Simulation summary

Sc₅PtAg₄ (space group P4/mmm, No. 123); DFT-r2SCAN; reflectance (450 nm) 33 %; reflectance (550 nm) 34 %; reflectance (633 nm) 47 %; reflectance (650 nm) 50 %
Ce₂AmBi₃ (space group P3̄m1, No. 164); r2SCAN+rVV10; reflectance (450 nm) 35 %; reflectance (550 nm) 38 %; reflectance (633 nm) 38 %; reflectance (650 nm) 38 %
Sc3Co (space group Pnma); DFT-r2SCAN; reflectance (450 nm) 56 %; reflectance (550 nm) 53 %; reflectance (633 nm) 55 %; reflectance (650 nm) 55 %
La₃Ru₂Pd₂Ge₄ (space group Immm, No. 71); DFT-r2SCAN; reflectance (450 nm) 40 %; reflectance (550 nm) 44 %; reflectance (633 nm) 42 %; reflectance (650 nm) 42 %
Pd₃Zn (space group I4/mmm, No. 139); DFT-r2SCAN; reflectance (450 nm) 59 %; reflectance (550 nm) 62 %; reflectance (633 nm) 63 %; reflectance (650 nm) 63 %
Zr₃RhIr₂Ga₃ (space group P6̄2m, No. 189); DFT-r2SCAN; reflectance (450 nm) 53 %; reflectance (550 nm) 52 %; reflectance (633 nm) 48 %; reflectance (650 nm) 47 %
Sc₆RhAl₂ (space group P6̄2m, No. 189); DFT-r2SCAN; reflectance (450 nm) 41 %; reflectance (550 nm) 45 %; reflectance (633 nm) 50 %; reflectance (650 nm) 51 %
ReCoB (space group Pnma, No. 62); DFT-r2SCAN; reflectance (450 nm) 54 %; reflectance (550 nm) 62 %; reflectance (633 nm) 65 %; reflectance (650 nm) 65 %
ScAgAu2 (space group Pmmn); DFT-r2SCAN; reflectance (450 nm) 39 %; reflectance (550 nm) 54 %; reflectance (633 nm) 62 %; reflectance (650 nm) 64 %
La₆PtAg₅ (space group Cmmm, No. 65); DFT-r2SCAN; reflectance (450 nm) 47 %; reflectance (550 nm) 54 %; reflectance (633 nm) 49 %; reflectance (650 nm) 49 %
ordered BaGa₃.₅Al₀.₅ (space group P4̄m2, No. 115); DFT-r2SCAN; reflectance (450 nm) 64 %; reflectance (550 nm) 58 %; reflectance (633 nm) 58 %; reflectance (650 nm) 57 %
CsIn₂Bi₂ (space group I4/mmm, No. 139); r2SCAN+rVV10; reflectance (450 nm) 45 %; reflectance (550 nm) 45 %; reflectance (633 nm) 45 %; reflectance (650 nm) 45 %